Simulation summary

bilayer of α-In2Se3 (fourfold side up) on α-In2Se3 (fourfold side down) in AbBcA AcBbA stacking, 2 GPa pressure applied perpendicular to the layers, first letter is the lowest site, anion sites in capitals | r2SCAN+rVV10 (remark: not checked against measurements; a layer's own planes slip at some shifts, so it may keep its form only by symmetry) | energy (enthalpy) relative to AbBcA BaCcB stacking: 237.30 meV per unit cell | interlayer distance between facing atomic planes: 3.542 Å